Simulation summary

AgGeY2 [Amm2, No. 38] | DFT (r2SCAN) | nearest neighbours (Ag–Ge) 2.79 Å | nearest neighbours (Y–Ge) 3.03 Å
Al4Cr2Hf [I4/mmm, No. 139] | DFT (r2SCAN) | mean spins with what they induce (Cr) 2.67 μB
C4H18CaCl2O8 [C2/c, No. 15] | r²SCAN+rVV10 | mean Bader charge (Ca) 1.68 e | mean Bader charge (H) 0.42 e | mean Bader charge (C) 0.50 e | mean Bader charge (O) -1.21 e | mean Bader charge (Cl) -0.75 e
C11H10BrNO2 [P2_1, No. 4] | r²SCAN+SOC | valence spin splitting 1 meV | conduction spin splitting 0.00 meV
OsV [Pm-3m, No. 221] | DFT (r2SCAN) | states at the Fermi level per eV per atom of its element (V 3d) 1.03 | states at the Fermi level per eV per atom of its element (Os 5d) 0.44
CrGa3 [P4_2/mnm, No. 136] | hybrid DFT (HSE06) | theoretical band gap 0.55 eV
Al4Ir3Pd [P4/mmm, No. 123] | DFT (r2SCAN) | resistivity times mean free path along worst axis 21.8 ×10⁻¹⁶ Ω m²
Co5P3Yb [Pnma, No. 62] | DFT (r2SCAN) | states at the Fermi level per eV per atom of its element (Yb 5d) 0.21 | states at the Fermi level per eV per atom of its element (Yb 4f) 2.48 | states at the Fermi level per eV per atom of its element (Co 3d) 0.41 | states at the Fermi level per eV per atom of its element (P 3p) 0.11
CaSn3S4 [Pm] | r²SCAN+rVV10 | elastic constant (C46) 0.2 GPa
Cs2GeOSSe [C2/m, No. 12] | r²SCAN+rVV10 | mean electron mass 0.46 electron masses
YScCuAl [F-43m] | DFT (r2SCAN) | permittivity at 633 nm (ε1) -0.64 | permittivity at 633 nm (ε2) 16
Ga2Mg2S3Se2 [P-3m1, No. 164] | hybrid DFT (HSE06) | theoretical least direct gap 2.52 eV | theoretical band gap with spin-orbit coupling 2.48 eV
Ra2GdTaO6 [Fm-3m] | r²SCAN shifted to the HSE06 gap | refractive index at long wavelengths 2.03 | electronic permittivity 4.14 | refractive index at 589 nm 2.07 | Abbe number 38 | onset of direct absorption at 1 per μm 4.97 eV | theoretical onset above band gap 0.02 eV
BaInSi [Imma, No. 74] | DFT (r2SCAN) | unscreened plasma energy of free electrons 3.79 eV | least unscreened plasma energy over polarisations 2.79 eV | lowest plasmon 11.02 eV | sunlight absorbed by an opaque piece 49 % | daylight through a 10 nm film 37 % | width of hyperbolic range 0.00 eV
GeNbSc [P4/nmm, No. 129] | DFT (r2SCAN) | net moment 0.21 μB per atom
Br2Cl4Cs2Ge [I4/mmm, No. 139] | r²SCAN+rVV10 | quadrupole coupling size (Ge) 2.26 MHz | highest NQR line (Ge) 0.377 MHz | field gradient Vzz (Br) 43.4 ×10²¹ V/m² | field gradient's asymmetry (Br) 0.00 | quadrupole coupling size (Br) 324 MHz | highest NQR line (Br) 162 MHz
MoTa3V8 [P3m1, No. 156] | DFT (r2SCAN) | nearest neighbours (V–V) 2.48 Å | nearest neighbours (V–Mo) 2.86 Å | nearest neighbours (Ta–V) 2.87 Å
CuSr [Pnma, No. 62] | DFT (r2SCAN) | quadrupole coupling size (Cu) 18.1 MHz | highest NQR line (Cu) 10.3 MHz
Ho3ScO6 [R-3] | DFT (r2SCAN) | electron mass (in the ab plane) 0.59 m_e | electron mass (along c) 0.50 m_e
AuNi2Sr2 [Immm, No. 71] | DFT (r2SCAN) | permittivity at 633 nm (ε1) -0.84 | permittivity at 633 nm (ε2) 16
AuFe2NNi [P4/mmm, No. 123] | DFT (r2SCAN) | volume 11.7 Å³ per atom
CeGdS3 [Pnma] | DFT (r2SCAN) | hole mass (along b) 12 m_e | hole mass (along a) 29 m_e | hole mass (along c) 41 m_e
In12Ir6Sr [R-3m, No. 166], iridium-193 Mössbauer spectra | DFT (r2SCAN) | isomer shift against Ir metal (Ir) -0.53 mm/s
Cu2La2Pd3 [Cmcm, No. 63] | DFT (r2SCAN) | mean Bader charge (La) 1.54 e | mean Bader charge (Pd) -0.91 e | mean Bader charge (Cu) -0.18 e